Ru2Al3 in I4/mmm, #139, vacancies created by randomly removing Ru atoms, c = 3.0/100 per lattice site, or 8% relative to Ru sites only by DFT-PBEsol → atomic RMSD from ideal lattice sites 0.06 Å, largest principal strain against the perfect crystal at equal volume (in any cell, uncertain by up to 2 points) 0.9 %
zinc-blende GaAs in F-43m, #216, P_i, charge state +1, free-carrier scattering neglected, defect concentration 1 × 10²⁰ cm⁻³ by r2SCAN + T-matrix and Boltzmann transport (remark: this method missed its lab check on dopants that give free carriers; the defect's scattering is probably a little low) → κL (300 K, boundary MFP 20 nm) 5.03 W/(m·K), κL (300 K, boundary MFP 100 nm) 8.67 W/(m·K), κL (300 K, boundary MFP 1000 nm) 12.4 W/(m·K)
the gas-phase protolysis Rh(CH2CHCH2)3 + HI → Rh(CH2CHCH2)2I + CH3CHCH2 by ωB97M-V//ωB97X-D3(BJ) → transmission coefficient κ (Eckart tunneling, highest TS, 100 °C) 2.3, transmission coefficient κ (Eckart tunneling, highest TS, 200 °C) 1.6, transmission coefficient κ (Eckart tunneling, highest TS, 300 °C) 1.4, transmission coefficient κ (Eckart tunneling, highest TS, 400 °C) 1.3
the reaction Al(iPr-amd)* → Al* + iPr-amd* on Al-terminated θ-CuAl2(001), iPr-amd: N,N'-diisopropylacetamidinate by rev-vdW-DF2 (remark: this method missed its lab check; no saddle, as the path falls straight to the products) → proposed-path barrier height above the adsorbed initial state 0.38 eV
α-cristobalite SiO2(101) with 4.9 Si-CH3 per nm², surface C atom (bonded to 3 H, and to N of the adsorbate; 1.1 Å above the adsorbate-free surface's top heavy atom) beside reacted NF3 (split into CH3F2N (with CH3 from the slab, with no bond to the surface) and F (on Si)), coverage 0.61 per nm² by PBEsol ΔSCF on r2SCAN+rVV10 geometries (remark: its lab check passed, but had no case like this; other products may be lower) → C 1s binding energy (referenced to the vacuum level of the adsorbate-free surface, calibrated to one measured line) 291.19 eV
gas-phase dissociative ionization e⁻ + GaMe3(NMe3) → GaMe2(NMe3) + CH3⁺ + 2 e⁻ by B2GP-PLYP-D3(BJ)//ωB97X-D3(BJ) (remark: not checked against measurements) → minimum energy thermochemically required for the reaction at 0 K 13.09 eV
the gas-phase reaction Al(iPr-amd)I2 → Al(CH3)I2 + CH3CH(CH3)NCNCH(CH3)CH3, iPr-amd: N,N'-diisopropylacetamidinate by PBE0-D3(BJ) (remark: the same calculation in ωB97M-V missed its lab check on main-group barriers; the saddle lies below the separated products; a bond opens before this saddle, over an unknown barrier) → one-step enthalpy of activation, 298 K 250.2 kJ mol⁻¹, ΔS‡ at 298 K and 1 bar for one step 6 J/(mol K)
gaseous PdOCl, name: chlorooxopalladium by ωB97M-V//ωB97X-D3(BJ) (remark: not checked against measurements) → vertical electron affinity 3.22 eV, AEA 3.30 eV, E(neutral) − E(anion) at the anion's equilibrium geometry 3.36 eV
aqueous cleavage of the Si-H bond of Si(OSiH3)3-H (a cluster model of silicon's native oxide) by HF2⁻ with NH4⁺, associative mechanism, 3 additional explicit waters, preformed etchant complex at 1 mol/L by B3LYP-D4/C-PCM (remark: this method missed its lab check) → Gibbs energy change at 25 °C on going from the structure at the foot of the ωB97M-V barrier to the one at its top 98.0 kJ mol⁻¹
gas-phase ion-pair formation e⁻ + RhMe3 → RhMe2⁺ + CH3⁻ + e⁻ by PBE0-D3(BJ)//ωB97X-D3(BJ) (remark: not checked against measurements; a ground state's spin is unsure) → minimum energy thermochemically required for the reaction at 0 K 10.35 eV
gas-phase reaction GeH2(py) → GeH2 + pyridine, py: pyridine by a collision-limit estimate on r2SCAN-D4//PBE0-D3(BJ) (remark: not checked against measurements) → log10 of the upper-bound first-order rate constant (s⁻¹) in the high-pressure limit at 200 °C 4.1, log10 of the upper-bound first-order rate constant (s⁻¹) in the high-pressure limit at 300 °C 6.3, log10 of the upper-bound first-order rate constant (s⁻¹) in the high-pressure limit at 400 °C 7.9
monoclinic HfO2 in P21/c, interstitial W, charge +2, atom: O with 1 W at 2.16 Å, 4 Hf at 2.18 to 2.82 Å and 1 O at 2.60 Å, 2.2 Å from the defect by PBEsol ΔSCF on r2SCAN geometries (remark: such values missed their lab check) → O 1s XPS chemical shift vs. the equivalent site in the defect-free crystal 0.85 eV, O 1s core-level shift with respect to the site-averaged pristine bulk value 1.09 eV
tetragonal (P42/nmc) ZrO2 with Ga on 3.12% of the cation sites and Nb on 3.12% of the cation sites, stress-free, one quasi-random Zr30GaNbO64 cell by r2SCAN+rVV10 → Bader charge of Ga (average) 1.99 e, Bader charge of Zr (average) 2.70 e, Bader charge of Nb (average) 2.85 e, Bader charge of O (average) -1.34 e
gaseous Ta(NEtMe), name: (ethylmethylamido)tantalum by ωB97X-D3(BJ) → Ta–N distance 1.930 Å
Cl/Al(100) with 12.6 Cl atoms nm⁻² adsorbed on the originally clean surface, 1.27 nm^2 surface supercell by r2SCAN+rVV10 (remark: a rebuilt layer, which a real surface needn't reach) → pre-modification mean Bader charge of surface Al that becomes bonded to 1 added Cl 0.00 e, mean Al–Al back-bond length before modification, for back bonds that stay intact, surface Al bonded to 1 of the added Cl 2.843 Å, average length of the unbroken Al–Al back bonds after surface modification, for surface Al atoms with 1 added Cl attached 2.809 Å
the reaction HCOOH* → HCO* + OH* on Mo(110) precovered with 5.3 Br per nm², 1.12 nm² cell by r2SCAN+rVV10//rev-vdW-DF2 (remark: the same calculation in rev-vdW-DF2 missed its lab check on clean surfaces' barriers; the layer rearranges into a higher form than its reference, and a lower one may exist) → ETS − EIS, with the adsorbed reactant as initial state 0.28 eV, Ea of the reverse step, with the products adsorbed apart as the reference 1.78 eV, change in apparent activation energy relative to the clean surface, both measured from the gas phase 0.63 eV